DFT results

cubic Al1 Ga3 P4 (P4̄3m), substitutional Sr on the Al site, an ordered alloy, in the growth that favours it most, with chemical potentials relative to the elements of -2.39 eV for Sr and -1.25 eV for Al by r2SCAN with HSE06 band edges (remark: not converged with the cell's size; the defect may not keep this charge in a larger cell; not checked against measurements) => defect formation energy ΔHD,q (q = +2, EF = EV) 4.14 eV
H-terminated diamond(100)-(2×1) with one H per dimer atom, etch step (*C)2CH2 + H(g) → (*C)CH3 + *C• (H• breaking the C-C back bond; once the site has reacted with 1 H2), 1.01 nm² cell by transition-state theory on HSE06-D3(BJ)//r2SCAN+rVV10 (remark: this method missed its lab check on barriers; semilocal DFT tends to lower or remove radicals' barriers) => log10 of the rate per empty site in s⁻¹ for gas-phase reactant at 1 Torr crossing the barrier at 25 °C -21.4, log10 of the rate per empty site in s⁻¹ for gas-phase reactant at 1 Torr crossing the barrier at 250 °C -10.1, log10 of the rate per empty site in s⁻¹ for gas-phase reactant at 1 Torr crossing the barrier at 600 °C -4.1
Sn substituting for W in amorphous W₅₀Si₂₀N₃₀, mean over sites by PBEsol on r2SCAN geometries (remark: not checked against measurements; a learned potential made the glass; the glass settled further at some sites) => substitution energy relative to bulk Sn and bulk W 2.11 eV
CHCHCCH(O)CH₂CHCC on the (100) surface of rhodium by rev-vdW-DF2 => nearest-neighbour C_ads–Rh_surf distance 1.92 Å, nearest-neighbour O_ads–Rh_surf distance 2.07 Å, longest carbon-carbon bond length in the adsorbate 1.53 Å, d_C–O of the adsorbed species 1.46 Å
bare Ru(0001) surface, band of the antisymmetric C-H stretch of CH3 bonded to three Ru (6 modes per cell) at the reacting site after the step AlMe2* → AlMe* + Me* (earlier: AlMe3 monomer dissociates at its bond to Me), 1.0 nm² cell by rev-vdW-DF2 (remark: one Me had left the Al atom beforehand, which the equation doesn't show; the product may have lower forms) => average length of the stretching bonds 1.125 Å
diamond-cubic Ge (Fd-3m), Bi on Ge's site next to S on Ge's site, at the measured lattice, charge 0, spin 1/2, about Cs symmetry, nucleus: Bi with 3 Ge at 2.69 to 2.72 Å, part of the defect, 3.58 Å from the atom with the most spin by DD-PBE0 on HSE06 geometries (remark: this charge is never the stable one; sensitive to the k-mesh; the isotropic part lacks core polarization) => isotropic hyperfine constant a_iso of bismuth-209 253 MHz, anisotropic ²⁰⁹Bi hyperfine constant b (A∥ = a + 2b) -4.36 MHz
β-Si3N4(0001) with 6.0 NH2 and 6.0 NH per nm², etch step (*N)2(*NH)Hf(NH2) + HCl(g) → (*N)2(*NH)HfCl + NH3(g) (HCl replacing NH2; Hf in place of the reacting Si atom; the site also has a dative bond to *NH), 1.50 nm² cell by RPBE//r2SCAN+rVV10 (remark: not checked against measurements) => ΣE(isolated products) − ΣE(isolated reactants) -1.42 eV, energy of the adsorbed products relative to the separated reactants -1.50 eV, desorption energy E_des of the volatile product 0.08 eV
zinc-blende InP (F-43m), Ge on P's site, charge 0, spin 1/2, about C1 symmetry, nucleus: P with 4 In at 2.55 to 2.57 Å, 4.25 Å from the atom with the most spin by DD-PBE0 on HSE06 geometries (remark: sensitive to the k-mesh) => integrated spin magnetization in the atom's Voronoi volume 0.043 electrons
Ti substituting for Sc at the Σ3 (112)[11̄0] symmetric tilt grain boundary of L1₂ Al₃Sc, 0.61 solute atoms per nm² by RPBE (remark: not checked against measurements) => E_seg at the most stable site vs. the same site type in bulk Al₃Sc (negative if bound) -0.41 eV
Ti on Si's site near the interface of SiO2 on Si(001) (model 3), 1.6 Å into the amorphous SiO2 from interface 2, at a site bonded to 4 O, Fermi level at the VBM of Si, against hcp Ti and Si by DFT-r2SCAN (remark: one site in one model; not checked against measurements) => ΔHf (q = 0) -0.67 eV
Ta (Im-3m), interstitial N at the 1/2⟨111⟩ edge dislocation, Burgers vector 1/2⟨111⟩, line along ⟨112⟩, glide plane (110), one defect per 8.0 Å of line by DFT-PBEsol => N nearest-neighbour distance at the dislocation core 2.09 Å, q_Löwdin(N) at the dislocation core -0.59 e, distance of the lowest-energy site from the dislocation core centre 3.1 Å, excess Voronoi volume of its most stable site in the clean dislocation core 2.5 %
zincblende SiGe (F4̄3m), substitutional Se on the Si site, an ordered alloy, charge +1, spin 1/2, about Td symmetry, nucleus: Ge with 4 Si at 2.40 Å, 7.69 Å from the atom with the most spin, mean of 12 alike by PBEsol on HSE06 geometries => integrated spin magnetization in the atom's Voronoi volume 0.004 electrons
pristine AlN(101̄0), ordered monolayer of the phosphonic acid C7H9O3P (R-PO(OH)2 → RPO3H* + H*, R = benzyl, H* on a surface anion) by r2SCAN+rVV10 on rev-vdW-DF2 geometries (remark: not checked against measurements; a small difference, which magnifies errors; at one density or more, protons moved, so the layer isn't quite the equation's product; at one density or more, the molecules pull a cation off the surface, and may etch it) => reaction energy per additional molecule as coverage goes from 3.24 to 4.32 nm⁻² (negative if favourable) -3.2 eV
α-cristobalite SiO₂(101) with a single-silanol density of 4.9 nm⁻², reaction O-Ta(NMe2)4* → O-Ta(NMe2)2(NMeCH2)* + HNMe2 (hydrogen transfer between ligands; following O-H* + Ta(NMe2)5 → O-Ta(NMe2)4* + HNMe2; the grafted Ta is bonded to one O of the surface), 1.63 nm² cell by r2SCAN+rVV10 (remark: charges from the smooth valence density) => QTAIM charge on the reacting Ta atom at the transition state 2.61 e, QTAIM charge on the reacting C atom at the transition state 0.05 e, QTAIM charge on the reacting H atom at the transition state 0.32 e, QTAIM charge on the reacting N atom at the transition state -1.26 e
bare NiAl(110), ordered monolayer of the phosphonic acid C4H11O3P (R-PO(OH)2 → RPO3* + H2, R = butyl), 4.33 molecules per nm², 1 per cell by r2SCAN+rVV10 on rev-vdW-DF2 geometries (remark: this kind of calculation missed its lab check; such changes were mostly too negative) => ΔWF upon coating -2.25 eV
Si-N bond breaking by H2O in the water-solvated SiF₃-NHSi(CH₃)₃ cluster model of SiCN, 3 further explicit waters, in pure water, associative path by ωB97M-V/SMD//B3LYP-D4 (remark: this method missed its lab check; rough, as its top isn't a saddle; ωB97M-V's Si-N barriers are far below those from measured etch rates) => ΔG‡ at 25 °C (maximum rise in G from the reactants or any prior minimum) 27.8 kJ mol⁻¹, common logarithm of the transition-state theory (TST) rate per bond per second in pure water at 25 °C 7.9
the gas-phase ion-pair formation e⁻ + Hf(NMe2)3(OSiH3) → Hf(NMe2)3⁺ + SiH3O⁻ + e⁻ by ωB97M-V//ωB97X-D3(BJ) (remark: not checked against measurements) => 0 K thermochemical limit for the reaction 8.28 eV
O vacancy filled by one H in amorphous In-Ga-Sn oxide, In:Ga:Sn atomic ratio 1:1:1 by DD-PBE0 (remark: a learned potential made the glass; not checked against measurements; leaves out levels buried in the valence band; some of its traps are shallow in r2SCAN, and may ionise in a larger cell) => standard deviation over sites of the occupied Kohn-Sham defect level, charge -1 0.68 eV
wurtzite ZnO, Na-Na pair (Na_Zn–Na_Zn), charge -1, spin 1/2, about Cs symmetry, nucleus: Zn with 4 O at 1.94 to 1.98 Å, 1.98 Å from the atom with the most spin, mean of 2 alike by DD-PBE0 on HSE06 geometries => ⁶⁷Zn quadrupolar coupling constant CQ 16.7 MHz, integrated spin magnetization in the atom's Voronoi volume 0.006 electrons
Ir (Fm-3m), cleavage through a sheet of Cu on Ir sites in the (111) plane, 3.91 Cu per nm² or 1 per 4 primitive cells of the plane, neutral cell, cut between atomic planes 2.22 Å apart, with Cu on the relaxed surface after cleaving by DFT-r2SCAN => work function (of the face with Cu) 5.4 eV
HfO₂ (polar orthorhombic Pca2₁) doped with Be on 3.12% of the cation sublattice and charge-balanced by vacancies on 1.56% of O sites, (001) film at 0% biaxial strain, one quasi-random Hf31BeO63 cell, uniform polarization reversal with oxygen crossing the cation planes, through Pbcm by r2SCAN+rVV10 => transition-state cell volume normalized per cation site 32.17 Å^3, computed band gap (at the transition state) 3.7 eV
alpha-Al2O3 (R-3c), F on O's site next to a vacancy of O, net spin 0 μB at charge +3 and 1 μB at charge +2, in a metastable form at charge +3 by DFT-r2SCAN (remark: the pair isn't bound at some charges; this method missed its lab check) => (+3/+2) level relative to the valence band maximum 2.18 eV, (+3/+2) level's depth below the conduction band minimum 4.97 eV
niobium (110) surface, bare before adsorption, with 13.0 × 10¹⁴ Br atoms/cm² adsorbed, reaction HBr(g) → Br(surface) + 1/2 H2(g), 0.92 nm² cell by RPBE//r2SCAN+rVV10 (remark: r2SCAN+rVV10 missed its lab check; a rebuilt layer, which a real surface needn't reach) => mean ΔE_rxn from zero up to this coverage -1.22 eV
amorphous indium gallium zinc oxide with an atomic ratio of In:Ga:Zn = 1:3:6, O atom (bonded to 2 In and 2 Zn at 1.97 to 2.35 Å), defect-free, quenched sample 5 by DFT-r2SCAN (remark: such values missed their lab check; a learned potential made the glass) => C_Q(¹⁷O) 3.70 MHz, asymmetry parameter of the nuclear quadrupole interaction 0.27